{"compound": "Co2NiPt7Pd2", "space_group": "I4mm", "method": "r2SCAN", "formation energy from the elements [eV atom⁻¹]": -0.09}
{"compound": "SrRh2O6", "space_group": "P-31m", "method": "AM05", "DOS within ~0.4 eV of E_F [states/eV per atom]": 0.791, "spin polarisation near the Fermi level [%]": 2.24, "maximum atom-resolved spin moment [μB]": 0.520}
{"compound": "NaAgF2", "space_group": "C2/m", "method": "LDA", "calculated band-gap energy [eV]": 1.95}
{"compound": "InGaAsSb", "space_group": "P2221", "system": "neutral interstitial O, supercell of 32 atoms", "method": "r2SCAN", "calculated energy gap between occupied and unoccupied states [eV]": 0.141}
{"compound": "Ca2SnGeSe4", "space_group": "P2/m", "system": "neutral Sn vacancy defect, relative to the pure elements, supercell of 32 atoms", "method": "PBEsol", "E_form [eV]": 1.59}
{"compound": "CuInBrI3", "space_group": "P1", "system": "Ga substituting for In, 1 in 5", "method": "HISS", "calculated maximum gap around the Fermi energy [eV]": 3.124, "calculated energy gap between occupied and unoccupied states [eV]": 3.124}
{"compound": "NaAgPbSe2", "space_group": "P2/c", "method": "PBEsol", "formation energy from the elements [eV atom⁻¹]": -0.48}
{"compound": "WIrO4", "space_group": "Cmmm", "system": "(010) surface, 13.4 Å film", "method": "PBEsol", "work function [eV]": 4.88}
{"compound": "SnGe2Si2", "space_group": "C2/m", "method": "r2SCAN", "formation energy from the elements [eV atom⁻¹]": 0.08}
{"compound": "ScNi4Au", "space_group": "F-43m", "system": "Zn substituting for Ni, 25% Zn", "method": "r2SCAN", "DOS within ~0.4 eV of E_F [states/eV per atom]": 0.575}
{"compound": "SrCF (010) surface", "space_group": "C2/m", "system": "film thickness 10.2 Å", "method": "PBEsol", "ionization potential [eV]": 4.51}
{"compound": "Ti2Al2Hf2C5", "space_group": "R-3m", "system": "substitutional Si impurity at the C site (5-fold site), 1 of 15 replaced", "method": "HSE06", "remark": "doubtful: the cells may differ in a second way, such as a distortion that only some of them made, so their differences needn't come from the stated change", "substitution energy E_sub [eV]": 1.83}
{"compound": "InBi (010) surface", "space_group": "Pmmn", "system": "film thickness 11.3 Å", "method": "vdW-DF-cx", "remark": "doubtful", "DOS within ~0.2 eV of E_F [states/eV per atom]": 0.576}
{"compound": "La4Ag2O (100) surface", "space_group": "I4/mmm", "system": "film thickness 12.4 Å", "method": "PBEsol", "DOS within ~0.2 eV of E_F [states/eV per atom]": 1.152}
{"compound": "Mg3Zr4 (0001) surface", "space_group": "P63/m", "system": "film thickness 7.5 Å", "method": "r2SCAN", "mean NN distance [Å]": 3.058, "geometric slab thickness excluding atomic radii [Å]": 5.218, "minimum interatomic distance [Å]": 2.965}
{"compound": "Ti3Ir2Zn3", "space_group": "P-62m", "method": "MACE-MPA-0 (machine-learned potential)", "average volume per atom [Å³/atom]": 15.7}